First-principles data

Ta2Ca4O9 [P63/m, no. 176] / r2SCANh+SOC / theoretical band gap 5.95 eV
GeSi13 [R3m, no. 160] / HSE06 hybrid DFT / theoretical band gap 1.08 eV
In2K [Imma, no. 74] / GGA-PBEsol / theoretical band gap 0.00 eV
K2GeH6 [P-3m1, no. 164] / DD-RSH-CAM / theoretical band gap 2.93 eV
manganese disulfide [Pa-3, no. 205] / HSE06 hybrid DFT / theoretical band gap 1.87 eV
ZnBeSe2 [Cm, no. 8] / HSE06 hybrid DFT / theoretical band gap 3.52 eV
ordered NaBr0.5Cl0.5 [P4/mmm, no. 123], (1,1) superlattice / r2SCAN meta-GGA / theoretical band gap 5.44 eV
B3N2P [I-4m2, no. 119], external pressure of 3 GPa / DSH / theoretical band gap 2.33 eV
Al4GaPN4 [P1, no. 1] / r2SCAN+D3(BJ) / theoretical band gap 2.65 eV
PtPd2MnO6 [Cmmm, no. 65] / TASK / theoretical band gap 0.00 eV
Pt4NiAu [P4/mmm] / r2SCAN meta-GGA / theoretical band gap 0.00 eV
Au3LiNa2C6 [R32, no. 155] / r2SCAN meta-GGA / theoretical band gap 1.94 eV
B2PAs [I-42d, no. 122], +0.8% (100) biaxial strain / HLE17 / theoretical band gap 1.91 eV
barium disilicide [P63/mmc, no. 194], cell parameters taken from SrSi2 / HSE06 hybrid DFT / theoretical band gap 0.00 eV [experiment: unstrained BaSi2 (phase not stated): band gap = 1.3 eV (approximate value)]
PtMo3Nb4 [Pmmm, no. 47], +4.5% (001) biaxial strain / HSE06 hybrid DFT / theoretical band gap 0.00 eV
SiSSe [Ima2, no. 46] / GW (G0W0 from HSE06) / theoretical band gap 4.58 eV